Within r2SCAN shifted to the HSE06 gap, trigonal SrPd(PO₄)₂ (P3̄) is found to have a refractive index n (λ → ∞) of 2.08, an electronic dielectric constant of 4.34, a real part of the complex refractive index at 589 nm of 2.22, a birefringence Δn at long wavelengths of 0.110, a birefringence (λ = 589 nm) of 0.134 and a V-number of 9.5. rhombohedral ordered Cs₀.₂Rb₀.₈I (R3̄m) was studied in r2SCAN+rVV10 shifted to the HSE06 gap, where its refractive index n (λ → ∞) equals 1.70, its electronic dielectric constant equals 2.89, its real part of the complex refractive index at 589 nm equals 1.74, its birefringence Δn at long wavelengths equals 0.001, its birefringence (λ = 589 nm) equals 0.001 and its V-number equals 27. Within r2SCAN+rVV10 shifted to the HSE06 gap, C16H17ClO6 (C2) is found to have a refractive index n (λ → ∞) of 1.69, an electronic dielectric constant of 2.86, a real part of the complex refractive index at 589 nm of 1.72, a birefringence Δn at long wavelengths of 0.143, a birefringence (λ = 589 nm) of 0.159 and a V-number of 30. Cs2LiYBi2 (Ibam) was studied in r2SCAN+rVV10 shifted to the HSE06 gap, where its refractive index n (λ → ∞) equals 2.68, its electronic dielectric constant equals 7.16, its real part of the complex refractive index at 589 nm equals 3.38, its birefringence Δn at long wavelengths equals 0.203, its birefringence (λ = 589 nm) equals 0.398 and its direct absorption onset at α = 1 μm⁻¹ equals 1.91 eV. Within r2SCAN+rVV10 shifted to the HSE06 gap, monoclinic RbSnI₂Br (P2₁/m) is found to have a refractive index n (λ → ∞) of 2.09, an electronic dielectric constant of 4.37, a real part of the complex refractive index at 589 nm of 2.22, a birefringence Δn at long wavelengths of 0.113, a birefringence (λ = 589 nm) of 0.139 and a V-number of 10. monoclinic BaSrGeO₄ (P2₁/m) was studied in r2SCAN shifted to the HSE06 gap, where its refractive index n (λ → ∞) equals 1.76, its electronic dielectric constant equals 3.10, its real part of the complex refractive index at 589 nm equals 1.79, its birefringence Δn at long wavelengths equals 0.051, its birefringence (λ = 589 nm) equals 0.053 and its V-number equals 48. orthorhombic Na₂NiGaF₇ (Imma) was studied in r2SCAN+U shifted to the HSE06 gap, where its refractive index n (λ → ∞) equals 1.43, its electronic dielectric constant equals 2.03, its real part of the complex refractive index at 589 nm equals 1.43, its birefringence Δn at long wavelengths equals 0.007, its birefringence (λ = 589 nm) equals 0.007 and its V-number equals 81. Within r2SCAN+rVV10 shifted to the HSE06 gap, triclinic C₂₈H₂₈Br₂N₄O₁₀Zn (P1̄) is found to have a refractive index n (λ → ∞) of 1.77, an electronic dielectric constant of 3.13, a real part of the complex refractive index at 589 nm of 1.82, a birefringence Δn at long wavelengths of 0.235, a birefringence (λ = 589 nm) of 0.266 and a V-number of 22. Within r2SCAN+rVV10 shifted to the HSE06 gap, Au2SCl2 (P-1) is found to have a refractive index n (λ → ∞) of 3.76, an electronic dielectric constant of 14.1, a birefringence Δn at long wavelengths of 2.532, a birefringence (λ = 589 nm) of 1.207, a direct absorption onset at α = 1 μm⁻¹ of 1.21 eV and a computed energy difference ΔE (absorption onset minus band gap) of 0.72 eV. monoclinic K₂Mg₃Br₈ (C2/m) was studied in r2SCAN+rVV10 shifted to the HSE06 gap, where its refractive index n (λ → ∞) equals 1.72, its electronic dielectric constant equals 2.96, its real part of the complex refractive index at 589 nm equals 1.75, its birefringence Δn at long wavelengths equals 0.004, its birefringence (λ = 589 nm) equals 0.005 and its V-number equals 38. Within r2SCAN+rVV10 shifted to the HSE06 gap, Sb2TeS5 (Cmcm) is found to have a refractive index n (λ → ∞) of 3.87, an electronic dielectric constant of 15.0, a real part of the complex refractive index at 589 nm of 3.42, a birefringence Δn at long wavelengths of 2.253, a birefringence (λ = 589 nm) of 0.669 and a direct absorption onset at α = 1 μm⁻¹ of 0.93 eV. Ga2TeS2 (Cc) was studied in r2SCAN shifted to the HSE06 gap, where its refractive index n (λ → ∞) equals 2.69, its electronic dielectric constant equals 7.25, its real part of the complex refractive index at 589 nm equals 2.93, its birefringence Δn at long wavelengths equals 0.152, its birefringence (λ = 589 nm) equals 0.222 and its direct absorption onset at α = 1 μm⁻¹ equals 1.47 eV.